Computed values

| Crystal | Case | Theory | Remark | Intensity-weighted average harmonic wavenumber [1/cm] |
|---|---|---|---|---|
| Si(111) with each topmost Si atom capped by a single H | band of the umbrella of CH3 bonded to N (mixed with the antisymmetric deformation of CH3 bonded to N; 3 modes per cell) at the reacting site after the step Si-H* + Hf(NEtMe)4 → Si-Hf(NEtMe)3* + HNEtMe, cell area 1.2 nm² | PBEsol | the product may have lower forms | 1379 |